DFT results

With PBEsol, we obtain for orthorhombic ordered Si0.5Ge0.25Sn0.25 [Pmm2, orthorhombic] (+1% strain applied along the [001] axis) a mean atomic volume of 24.0 Å3/atom.

Calculations on tetragonal HfNbZrTiO8 [I-4, tetragonal] with PBE yield a mean atomic volume of 11.1 Å3/atom.

With optB88-vdW, we obtain for trigonal Sn4S3Se3Te2 [P3m1, trigonal] (remark: doubtful: it includes the strain energy of another functional's geometry) a formation energy of -0.06 eV/atom.

Calculations on monoclinic SnCSi2O8 [C2, monoclinic] (+3% equibiaxial strain in (010)) with PBE (remark: doubtful) yield a hole effective mass m_h* harmonically averaged over directions of 3.863 m_0.